Simulation summary

formula; symmetry; system; method; remark; result
WInO4; P2_1/c; sulfur-for-oxygen substitution (2-fold site), 1 of 16 replaced; HISS; -; density of states within about 0.4 eV of the Fermi energy 0.214 states/eV per atom
AgCrO3F; C2/m; N substituting for O (1-fold site), 16.7% N; DFT (PBEsol); -; total spin moment per cell 1 μ_B
Ca3PbH2; Cmcm; (110) surface, 6.9 Å film; HSE06 hybrid DFT; doubtful; work function Φ 2.86 eV
Sb3AsS6; Pmc2_1; -; r²SCAN+D3(BJ); -; mean atomic volume 23.9 Å3/atom
Fe5Pt2Ni5; C2/m; -; PBEsol+DMFT; -; "largest long-lived d-shell local moment in the paramagnetic state 2.323 μ_B; largest unscreened (instantaneous) d-shell local moment 2.643 μ_B"
NiAs-type AlP; -; (10-10) slab, film thickness 18.6 Å; MGGAC; -; work function Φ 6.34 eV
Ir5Co3; Cmmm; neutral cobalt-site vacancy (next to 2 Co and 10 Ir), supercell size: 32 atoms; DFT (PBEsol); doubtful; "density of states within about 0.4 eV of the Fermi energy 1.347 states/eV per atom; DOS spin polarization near EF -0.78 %; total spin moment per cell 8.072 μ_B; largest single-site spin moment (m_max) 1.149 μ_B"
Zr2Sn3S5Se5; P1; phosphorus-for-sulfur substitution (site 1 of 5), 1 of 10 replaced; BLYP; doubtful: it includes the strain energy of another functional's geometry; energy of substitution 1.66 eV
ordered MgS0.5Te0.5; R3m; (11-20) slab, film thickness 6.4 Å; r²SCAN+D4+SOC; doubtful: it includes the strain energy of another functional's geometry; surface energy γ 0.50 J/m^2
ZrS2; R-3m; sheet, 3 layers; rVV10; -; theoretical minimum vertical band gap 1.636 eV
MgTaRu2; Fm-3m; (110) slab, film thickness 6.6 Å; r2SCAN meta-GGA; -; work function Φ 4.47 eV
A15 V3Sn; -; magnesium-for-tin substitution, 1 of 8 replaced; optPBE-vdW; -; density of states within about 0.4 eV of the Fermi energy 1.470 states/eV per atom